| Formula | System | Theory | Remark | Result |
|---|---|---|---|---|
| amorphous In-Ga-Zn oxide (In:Ga:Zn = 3:1:1) | O atom (bonded to 3 In and 1 Zn; 2.92 Å from the defect) at interstitial H (charge -1; as H on metal; nearest metals In at 1.9 Å, In at 2.2 Å, Ga at 2.8 Å, Zn at 2.9 Å and In at 2.9 Å) | LAK on r²SCAN geometries | such values missed their lab check; a learned potential made the glass; usually not the lowest form at this charge | ¹⁷O C_Q -2.13 MHz |
| amorphous In-Zn oxide (In:Zn = 1:3) | O atom (bonded to 1 In and 3 Zn; 2.78 Å from the defect) at an O vacancy holding one H (charge -1; as H on metal; the missing O was bonded to 1 In and 3 Zn; nearest metals Zn at 1.5 Å, Zn at 1.9 Å, In at 2.2 Å, Zn at 2.7 Å and Zn at 2.9 Å) | LAK on r²SCAN geometries | such values missed their lab check; a learned potential made the glass; it may ionize in a larger cell; metals trap two of the electrons, and in HSE06 such forms are almost never as stable as charge +1 | ¹⁷O C_Q -2.30 MHz |
| amorphous In-Zn-O with In:Zn = 1:2 | O atom (bonded to 2 In and 2 Zn at 2.02 to 2.08 Å), quenched structure 6, no defects | HSE06 on r²SCAN geometries | such values missed their lab check; a learned potential made the glass | ¹⁷O C_Q 2.63 MHz |
| amorphous Ga2O3 (a-Ga2O3) | O atom (bonded to 3 Ga at 1.88 to 1.94 Å) (the higher in coupling of 2 such), quenched structure 7, no defects | DFT-r2SCAN | such values missed their lab check; a learned potential made the glass | ¹⁷O C_Q 6.81 MHz; quadrupole asymmetry parameter η 0.14 |
| amorphous In-Ga-O with In:Ga = 1:2 | O atom (bonded to 1 In and 2 Ga at 1.86 to 2.11 Å), quenched structure 6, no defects | HSE06 on r²SCAN geometries | such values missed their lab check; a learned potential made the glass | ¹⁷O C_Q 5.55 MHz |
| amorphous Ga-Zn-O with Ga:Zn = 5:1 | O atom (bonded to 2 Ga and 1 Zn; 2.27 Å from the defect) at an O vacancy holding one H (charge +1; as H on metal; the missing O was bonded to 3 Ga; nearest metals Ga at 1.8 Å, Ga at 1.8 Å, Ga at 2.0 Å, Zn at 2.9 Å and Ga at 3.0 Å) | DFT-r2SCAN | such values missed their lab check; a learned potential made the glass | ¹⁷O C_Q 4.95 MHz; quadrupole asymmetry parameter η 0.68 |
| amorphous In-Ga-Zn-O (In:Ga:Zn = 2:3:1) | O atom (bonded to 3 Ga and 1 Zn at 1.94 to 2.11 Å), quenched structure 5, no defects | DFT-r2SCAN | such values missed their lab check; a learned potential made the glass | ¹⁷O C_Q 1.64 MHz; quadrupole asymmetry parameter η 0.47 |
| amorphous In-Ga-Zn-O (In:Ga:Zn = 3:1:2) | O atom (bonded to 3 In and 1 Zn; 2.93 Å from the defect) at an O vacancy with one H 4.0 Å away (charge -1; as H on metal; the missing O was bonded to 2 In and 2 Zn; the metals nearest to the vacant site are In at 1.3 Å, In at 1.7 Å, In at 2.8 Å, Zn at 3.8 Å and Ga at 3.8 Å) | DFT-r2SCAN | such values missed their lab check; a learned potential made the glass; metals trap two of the electrons, and in HSE06 such forms are almost never as stable as charge +1 | ¹⁷O C_Q 1.00 MHz; quadrupole asymmetry parameter η 0.66 |
| amorphous Ga-Zn oxide (Ga:Zn = 1:1) | O atom (bonded to 2 Ga and 1 Zn; 2.55 Å from the defect) at interstitial H (charge +1; as a hydroxyl; nearest metals Ga at 2.4 Å, Zn at 2.7 Å, Ga at 2.8 Å, Zn at 2.8 Å and Ga at 3.4 Å) | DFT-r2SCAN | such values missed their lab check; a learned potential made the glass | ¹⁷O C_Q 4.52 MHz; quadrupole asymmetry parameter η 0.33 |
| reduced-density amorphous InGaZnO4 (ρ = 4.75 g cm⁻³) | O atom (bonded to 1 In, 1 Ga and 1 Zn; 3.92 Å from the defect) at interstitial H (charge +1; as a hydroxyl; nearest metals Ga at 2.4 Å, Zn at 2.6 Å, In at 2.7 Å, Ga at 3.2 Å and Zn at 3.3 Å) | DFT-r2SCAN | such values missed their lab check; a learned potential made the glass; includes a lasting rearrangement of the glass | ¹⁷O C_Q 5.47 MHz; quadrupole asymmetry parameter η 0.64 |
| amorphous In-Zn-O with In:Zn = 2:1 | O atom (bonded to 3 In and 1 Zn at 1.94 to 2.35 Å) (the lower in coupling of 2 such), quenched structure 3, no defects | HSE06 on r²SCAN geometries | such values missed their lab check; a learned potential made the glass | ¹⁷O C_Q 0.57 MHz |
| amorphous In-Ga-O with In:Ga = 2:1 | O atom (bonded to 3 In and 1 Ga; 2.29 Å from the defect) at an O vacancy with one H 2.8 Å away (charge -1; as H on metal; the missing O was bonded to 2 In and 2 Ga; the metals nearest to the vacant site are In at 1.8 Å, Ga at 1.9 Å, In at 2.2 Å, Ga at 2.5 Å and Ga at 3.6 Å) | LAK on r²SCAN geometries | such values missed their lab check; a learned potential made the glass; metals trap two of the electrons, and in HSE06 such forms are almost never as stable as charge +1; includes a lasting rearrangement of the glass; the sign means little, as η is near 1 | ¹⁷O C_Q 3.74 MHz |
| amorphous In-Zn-O with In:Zn = 1:5 | O atom (bonded to 1 In and 3 Zn at 2.00 to 2.08 Å), quenched structure 6, no defects | DFT-r2SCAN | such values missed their lab check; a learned potential made the glass | ¹⁷O C_Q -2.44 MHz; quadrupole asymmetry parameter η 0.10 |
| amorphous Ga-Zn-O with Ga:Zn = 1:5 | O atom (bonded to 1 Ga and 3 Zn; 3.39 Å from the defect) at interstitial H (charge -1; as a hydroxyl; nearest metals Zn at 2.5 Å, Zn at 2.5 Å, Zn at 3.3 Å, Zn at 3.4 Å and Zn at 3.6 Å) | HSE06 on r²SCAN geometries | such values missed their lab check; a learned potential made the glass; it may ionize in a larger cell; metals trap two of the electrons, and in HSE06 such forms are almost never as stable as charge +1 | ¹⁷O C_Q 4.27 MHz |
| amorphous In-Ga-Zn-O (In:Ga:Zn = 1:4:1) | O atom (bonded to 2 Ga and 1 Zn; 3.03 Å from the defect) at an O vacancy holding two H (charge +2; as one H on metal and a hydroxyl; the missing O was bonded to 1 In, 1 Ga and 2 Zn; nearest metals Zn at 1.9 Å, Zn at 2.0 Å, Ga at 2.2 Å, In at 2.4 Å and Ga at 3.5 Å) | LAK on r²SCAN geometries | such values missed their lab check; a learned potential made the glass; the structure isn't a minimum in HSE06 | ¹⁷O C_Q 3.53 MHz |
| amorphous Ga-Zn-O with Ga:Zn = 2:1 | O atom (bonded to 3 Ga at 1.84 to 1.95 Å) (the lower in coupling of 2 such), quenched structure 4, no defects | DFT-r2SCAN | such values missed their lab check; a learned potential made the glass | ¹⁷O C_Q 5.58 MHz; quadrupole asymmetry parameter η 0.83 |